Simulation summary

MgHfIrIn (No. 216); HSE06; elastic constant C44 108.0 GPa; Poisson's ratio (Hill) 0.325
CsRbCaH4 (No. 107); PET-OMAD-S (machine-learned potential); mean atomic volume 21 A^3/atom
Hf5In (P4/mmm); HSE06 (remark: doubtful: it includes the strain energy of another functional's geometry); E_f 0.0 eV per atom
AcCuF6 (No. 12); r²SCAN+rVV10; maximum local spin moment 1.234 μB
AgAuIn2 (No. 164); OFR2; E_f -0.2 eV per atom
Cu2GaBS4 (No. 82); PET-OMAD-S+D3(BJ) (machine-learned potential); lowest zone-centre optic mode frequency (negative when imaginary) 82.88 cm⁻¹
Mn (No. 166), +2% biaxial strain in the (0001) plane; r2SCAN; N(E) within ~0.2 eV of E_F 1.372 states/eV per atom; mean Fermi velocity ⟨v_F⟩ 2.797 10⁵ m/s; strain-induced change in total energy 15.04 meV per atom; mean in-plane stress σ_∥ (positive = tensile) 10.98 GPa
GaIn4AsN4 (No. 8); PBEsol; mean atomic volume 17 A^3/atom
Zn2Hg2SSe2Te (Pmm2); PET-OMAD-S (machine-learned potential); mean atomic volume 26 A^3/atom
YRu2GeSi (No. 107), +3% biaxial strain in the (001) plane; r2SCAN; mean atomic volume 18 A^3/atom
Zr4Co4ZnAg (No. 12); PBEsol; mean atomic volume 16 A^3/atom
VPtGe (No. 11), +4.5% biaxial strain in the (100) plane; r2SCAN; N(E) within ~0.2 eV of E_F 0.592 states/eV per atom; strain-induced change in total energy 40.82 meV per atom; mean in-plane stress σ_∥ (positive = tensile) 8.787 GPa
BaSrZr2O6 (No. 146); r²SCAN+D3(BJ); mean atomic volume 15 A^3/atom
Na2RuZnC6N6 (Fm-3m); MACE-MPA-0 (machine-learned potential); lowest zone-centre optic mode frequency (negative when imaginary) -76.15 cm⁻¹
CsLiSnF6 (P312), on the lattice of CsLiTiF6; r2SCAN; ε_s 5
Mo4MgGeC2 (No. 187); r2SCAN; E_f -0.1 eV per atom
Al3PAs2 (No. 119); PBEsol+D3(BJ); calculated E_g (direct) 1.677 eV
wurtzite ZnS (P63mc), -1.5% uniaxial strain along [1-100]; M05-2X; calculated band gap 5.8 eV [experiment: unstrained ZnS (2H, P63mc): band gap 3.91 eV (2 K, gap at Gamma)]
Pt7Te (No. 225); GFN1-xTB (tight binding); elastic constant C11 194.0 GPa; elastic constant C12 204.7 GPa; elastic constant C44 -33.13 GPa
Li3ScBi2 (No. 164); PET-OMat-S (machine-learned potential); E_f -0.6 eV per atom
InGa2Al3As6 (No. 156), +1.5% biaxial strain in the (0001) plane; r²SCAN+D3(BJ)-ATM; mean atomic volume 24 A^3/atom
MgZn2S2Se (No. 119); PBEsol (remark: without LO-TO splitting); maximum zone-center phonon frequency (no LO-TO splitting) 363 cm⁻¹
Ca2AgZn3 (R-3m); PBEsol; ρλ figure of merit for c-axis transport 15.12 10⁻¹⁶ Ω m²
B19 TiPd (Pmma); HSE06; E_f -0.6 eV per atom
NbSe2 (No. 194); PBEsol; ρλ figure of merit for c-axis transport 34.02 10⁻¹⁶ Ω m²
ZnMg4Se2Te3 (No. 119); PBEsol; E_f -0.9 eV per atom
ScIn2GaN4 (No. 25); r²SCAN+D3(BJ)-ATM; mean atomic volume 11 A^3/atom
Ta2Se3 (No. 11), +1.2% biaxial strain in the (100) plane; r2SCAN; N(E) within ~0.2 eV of E_F 0.407 states/eV per atom; strain-induced change in total energy 2.736 meV per atom; mean in-plane stress σ_∥ (positive = tensile) 1.718 GPa
BaPbLu4O8 (Amm2), -1.5% biaxial strain in the (001) plane; PBEsol; mean atomic volume 14 A^3/atom
ZrNbAl4 (No. 191); SevenNet-0 (machine-learned potential); mean atomic volume 17 A^3/atom
YPSe4 (No. 2), at 0.5 GPa; HSE06+D3(BJ) (remark: without LO-TO splitting); maximum zone-center phonon frequency (no LO-TO splitting) 492 cm⁻¹
Cs2Mg2PSb (No. 99); TASK; electron effective mass 0.40 m₀